Computed values

crystal  symmetry  case  method  remark  result
NbN  Fm-3m, #225  pure shear stress on the (111) plane in the [-1-12] direction  DFT-PBEsol  in r2SCAN the structure is unstable, or nearly so, even before it's strained  shear stress (true) at 21% applied shear strain 23.7 GPa; shear stress (true) at 24.5% applied shear strain 25.5 GPa; shear stress (true) at 28% applied shear strain 26.8 GPa; shear stress (true) at 30.2% applied shear strain 27.1 GPa; shear stress (true) at 31.5% applied shear strain 27.1 GPa; shear stress (true) at 33.2% applied shear strain 26.5 GPa
α-Al2O3  R-3c  Si on Al's site next to Zn on Al's site, in its lowest form at each charge  DFT-HSE06  the supercell may bias an open shell's anisotropy; not checked against measurements  lowest principal value of the defect elastic dipole, q = +1, Fermi energy at the valence-band maximum (expansion positive) -2.3 eV; elastic dipole P_mid (intermediate eigenvalue, positive for outward expansion of the crystal), charge +1, EF = VBM 1.3 eV; largest elastic dipole eigenvalue at charge +1, Fermi energy at the valence-band maximum (positive if the lattice expands) 8.6 eV
W(CO)6 on the bare AlN(10-10) surface  -  coverage 1.08 per nm², reacted: split into WC6O5 (on Al and N) and O (on Al), 1 C-O bond opened  ωB97M-V//r2SCAN+rVV10  not checked against measurements; other products may be lower  E_ads for reactive adsorption from the gas phase (negative if exothermic) -6.24 eV
ferroelectric orthorhombic HfO2  -  hafnium-site zirconium paired with a vacant oxygen site, charge -1, spin 1/2, on the O site with 4 Hf at a mean 2.18 Å, about C1 symmetry, nucleus: Zr with 6 O at 2.10 to 2.42 Å, part of the defect and with the most spin  PBEsol on HSE06 geometries  hardly checked against measurements for such a metal; much of the isotropic part may be the PAW potential's error; the isotropic part is numerically unsure by about 3 MHz; the electron may be partly the host's own; the orbital term is left out, and may be large; the isotropic part lacks core polarization  isotropic hyperfine parameter a for zirconium-91 34.0 MHz
Ga vacancy (V_Ga) near the Al2O3/Ga-terminated GaAs(001) interface  -  0.8 Å into the GaAs from interface 1, the upper cation-terminated (001) face of GaAs against Al2O3, at a site bonded to 2 As + 2 O, Fermi level at the VBM of GaAs, against α-Ga  HISS  one site in one model; a hybrid's energy for a metal is a doubtful reference; not checked against measurements  formation energy of the defect with charge q = 0 3.87 eV; formation energy of the defect with charge q = -1 4.02 eV; formation energy of the defect with charge q = -2 5.34 eV; formation energy of the defect with charge q = -3 6.88 eV
HfZrO4  Pc  Y on Zr's site, net spin 2 μB at charge +1 and 1 μB at charge 0  DFT-r2SCAN  the same atoms are lower as another defect; one charge would lose its carrier to a band; from an extrapolated curve; such values missed their lab check  Franck–Condon relaxation energy in charge state +1 after a vertical transition from charge state 0 0.59 eV; HR factor, q = +1, starting at the q = 0 geometry 17
amorphous ternary oxide containing gallium and zinc in a mole ratio of 1 to 5  -  O atom (bonded to 4 Zn; 2.69 Å from the defect) at interstitial H (charge -1; as a hydroxyl; nearest metals Zn at 2.4 Å, Zn at 2.6 Å, Zn at 2.7 Å, Zn at 2.7 Å and Zn at 2.7 Å)  LAK on r2SCAN geometries  such values missed their lab check; a learned potential made the glass; metals trap two of the electrons, and in HSE06 such forms are almost never as stable as charge +1; includes a lasting rearrangement of the glass  C_Q (e²qQ/h) of ¹⁷O 3.20 MHz
H-passivated Ge(100)-2×1 surface with H–Ge–Ge–H dimers  -  ordered monolayer of the alkene C13H24 (Ge-H* + R-CH=CH2 → Ge-CH2CH2R*, R = undec-10-enyl), surface density 3.13 molecules per nm², 1 in each cell  r2SCAN+rVV10 on rev-vdW-DF2 geometries  not checked against measurements  ΔE_rxn per molecule (vs uncoated surface + gas, negative if favourable) -2.35 eV
single Ti adatom on monolayer h-BN under 1.5% of biaxial tension  -  -  r2SCAN+rVV10  -  nearest N neighbor distance at the minimum-energy binding site 2.48 Å; vertical distance above the outermost atom of the clean surface, at the minimum-energy site 2.03 Å; Bader charge in the most favourable adsorption site 0.40 e; adatom spin moment magnitude (Hirshfeld) at the preferred adsorption site 3.20 μ_B
SiH3N(CH3)2/C54-TiSi2(111) (Si termination, CH3 precoverage 8.8 nm⁻²)  -  cell cross-section 1.36 nm^2  rev-vdW-DF2  may include a further rebuilding of the surface; a rough estimate, and no saddle  energy barrier for the molecule to penetrate the adlayer, relative to the gas phase 0.88 eV
Si  -  sulfur substitutional, charge +1, spin 1/2, about Td symmetry, nucleus: Si with 4 Si at 2.35 to 2.37 Å, 3.77 Å from the atom with the most spin, mean of 12 alike  r2SCAN on HSE06 geometries  the isotropic part lacks core polarization  isotropic ²⁹Si hyperfine parameter A_iso -10.3 MHz; ²⁹Si dipolar hyperfine coupling T (A∥ = a_iso + 2T) -0.65 MHz
monoclinic ZrO2  P21/c  Y on Zr's site next to interstitial H, charge 0, atom: Y with 7 O at 2.16 to 2.36 Å and 1 H at 2.73 Å, part of the defect  PBEsol ΔSCF on r2SCAN geometries  such values missed their lab check, which had only other elements  Y 3d BE shift referenced to the yttrium-on-zirconium defect with charge -1 0.35 eV
the aqueous cleavage of the Ga-O bond of Ga(OH)2(H2O)-OSi(OH)3 (a cluster model of a silicate of Ga) by H3PO4  -  3 further explicit waters, etchant at 1 mol/L, a path on which the metal first binds the new group  r2SCAN-D4/SMD//B3LYP-D4  this method missed its lab check; the change with temperature is unreliable; the metal has fewer neighbors than in many solids, so may react far more easily than its film; the metal may hold too few waters; ωB97M-V's barriers on metals are below measured ones; forms with a further bridge, which can be much lower, were left out  common logarithm of the transition-state theory (TST) rate per bond per second in 1 molar etchant at 80 °C 8.6; common logarithm of the transition-state theory (TST) rate per bond per second in 1 molar etchant at 160 °C 9.3
single-layer WSe2 with an amorphous HfO2 overlayer  -  Hf atom (bonded to 7 O at 2.05 to 2.50 Å and 1 Cl at 2.38 Å; bonded to the added Cl; 2.8 Å into the amorphous HfO2 from the interface) at an O dangling bond (backed by one Hf) with Cl in place of the O (charge 0; 1.2 Å into the amorphous HfO2 from the interface) in a stack  r2SCAN ΔSCF on HSE06+D3(BJ) geometries  atoms' shifts narrowly missed their lab check; one small model of the interface; the frozen core made Hf's shifts 21% too large in test molecules  Hf 4f core-level shift with respect to the mean binding energy in the interior of a-HfO2 without the defect 0.04 eV
amorphous 1:3:2 indium-gallium-zinc oxide  -  O atom (bonded to 2 Ga and 1 Zn at 1.81 to 1.97 Å), quenched sample no. 6, free of defects  LAK on r2SCAN geometries  such values missed their lab check; a learned potential made the glass  C_Q (e²qQ/h) of ¹⁷O 5.62 MHz
aqueous F⁻ attack on cluster-modeled low-k organosilicate (Si(CH3)2(OH)-OSi(OH)3) with Si-O bond rupture  -  extra explicit waters: 3, etchant: 1 M, mechanism: associative  ωB97M-V/C-PCM//B3LYP-D4  this method missed its lab check; no saddle was found, so a constrained structure stands in for it; in ωB97M-V/SMD it lies below a neighboring minimum, so is no barrier from that side  Gibbs free energy of the first transition state (Si-F bond formation) relative to the separated reactants at 25 °C 44.8 kJ mol⁻¹